DFT results

formula & symmetry & system & theory & remark & result \\
\hline
CrPt9Ga2 & P4/mmm & Ge substituting for Ga, 1 in 8 & r2SCAN+rVV10 & - & DOS within ~0.4 eV of E_F 0.739 states/eV per atom; near-E_F spin polarization 27.90 %; total spin magnetic moment of the cell 11.71 Bohr magnetons; largest atomic spin magnetic moment 3.208 Bohr magnetons \\
Lu₂O₂Se (lutetium oxyselenide) & P6₃/mmc, no. 194 & (112̄0) surface, 7.4 Å film & PBEsol & - & ionisation energy 5.02 eV \\
Pd8Cu3 & C2/m & - & PBEsol & - & DOS within ~0.4 eV of E_F 1.242 states/eV per atom; G_H 55.69 GPa; E_Hill 152.5 GPa; Hill-averaged Poisson ratio 0.369; polycrystalline longitudinal elastic wave velocity v_l 4.847 km/s; polycrystalline shear wave velocity 2.209 km/s \\
NaZnSb (sodium zinc antimonide) & P4/nmm, no. 129 & under -1.5% of biaxial strain in the (001) plane & TPSS & - & DOS within ~0.4 eV of E_F 0.107 states/eV per atom \\
PtPd₂Te₃Se₃ & P3m1, no. 156 & - & r²SCAN & - & a-axis lattice constant 3.922 Å; c 15.41 Å; density 8.314 g/cc; ⟨d_NN⟩ 2.615 Å; minimum nearest-neighbour distance 2.586 Å \\
VSnS₄ & Imma, no. 74 & (110) surface, 4.9 Å film & HSEsol & - & largest atomic spin magnetic moment 0.956 Bohr magnetons \\
H₄MnO₂Cl₂ & C2/m, no. 12 & - & r2SCAN+D3(BJ) & not the ground state & net magnetization 0.56 μ_B/atom \\
Mg₂LaAg & F4̄3m, no. 216 & yttrium at the lanthanum position (YLa), 1 in 8 & r²SCAN & - & DOS within ~0.4 eV of E_F 0.586 states/eV per atom \\